reaction Rh(MeCp)(chd)* → Rh(cyclo[C(CH2)CHCHCHCH])(chd)* + H* on Rh(111) precovered with 5.7 NH per nm², 1.57 nm² cell, chd: 1,3-cyclohexadiene
functional: optB88-vdW//rev-vdW-DF2
remark: the same calculation in rev-vdW-DF2 missed its lab check on clean surfaces' barriers; the barrier may be far too high, as the path may not begin at the reactant's lowest pose; it binds differently on the clean surface
change in transition-state energy from the clean surface, with both energies relative to the gas: 1.18 eV

Ru(PF3)5* dissociation into Ru(PF3)4* and PF3* on Ru(0001) with 5.7 preadsorbed NH per nm², 1.59 nm² surface supercell
functional: optB88-vdW//rev-vdW-DF2
remark: the same calculation in rev-vdW-DF2 missed its lab check on clean surfaces' barriers; only an estimate, as no saddle converged; the clean surface's value is doubtful
change in transition-state energy from the clean surface, with both energies relative to the gas: 0.41 eV

decomposition of surface-bound H2O2 to surface-bound OOH and H on Ir(111) with 7.8 coadsorbed CO per nm², 1.03 nm² surface supercell
functional: rev-vdW-DF2
remark: this method missed its lab check on clean surfaces' barriers; the layer rearranges into a higher form than its reference, and a lower one may exist; it binds differently on the clean surface
change in transition-state energy from the clean surface, with both energies relative to the gas: 0.29 eV

the reaction HCOOH* → CHOH* + O* on Mo(321) precovered with 1.2 PhEt per nm², 1.67 nm² cell, PhEt: ethylbenzene
functional: r²SCAN+rVV10//rev-vdW-DF2
remark: the same calculation in rev-vdW-DF2 missed its lab check on clean surfaces' barriers; the clean surface's cell may differ in width
change in transition-state energy from the clean surface, with both energies relative to the gas: 0.00 eV

reaction Ti(CH3)2Cp2* → Ti(cyclo[CCHCHCHCH])(CH3)2(Cp)* + H* on Si-terminated C54-TiSi2(111) precovered with 8.8 Si per nm², 1.82 nm² surface supercell
functional: rev-vdW-DF2
remark: this method missed its lab check on clean surfaces' barriers; the search may have missed a lower arrangement of the layer; the clean surface was searched harder than the layer
change in transition-state energy from the clean surface, with both energies relative to the gas: -0.14 eV

the reaction Ni(iPr-amd)2* → Ni(CH3CH(CH3)NC(CH3)NC(CH3)CH3)(iPr-amd)* + H* on Al/Ni-terminated NiAl(110) precovered with 21.9 Ni per nm², 1.64 nm² cell, iPr-amd: N,N'-diisopropylacetamidinate
functional: r²SCAN+rVV10//rev-vdW-DF2
remark: the same calculation in rev-vdW-DF2 missed its lab check on clean surfaces' barriers; may include the slab's own magnetism; the program warned about an electronic state; the clean surface was searched harder than the layer; it binds differently on the clean surface
change in transition-state energy from the clean surface, with both energies relative to the gas: -2.68 eV

the reaction Co(tmeda)Cl2* → Co(tmeda)Cl* + Cl* on Co/Si-terminated CoSi(100) precovered with 3.8 I per nm², 1.56 nm² cell, tmeda: tetramethylethylenediamine
functional: rev-vdW-DF2
remark: this method missed its lab check on clean surfaces' barriers; the search may have missed a lower arrangement of the layer; the clean surface was searched harder than the layer; it binds differently on the clean surface
change in transition-state energy from the clean surface, with both energies relative to the gas: 1.41 eV

Si3H8_ads + F_ads → SiH3SiH2SiH2_ads + HF_ads on the Si-terminated tetragonal WSi2(112) surface pre-covered by 14.5 fluorine atoms per square nanometre, 1.24 nm² surface supercell
functional: optB88-vdW//rev-vdW-DF2
remark: the same calculation in rev-vdW-DF2 missed its lab check on clean surfaces' barriers; the layer has a lower arrangement that the search missed; the surface itself rearranges; the layer rearranges into a lower form than its reference; may include a further rebuilding of the surface
change in transition-state energy from the clean surface, with both energies relative to the gas: 1.38 eV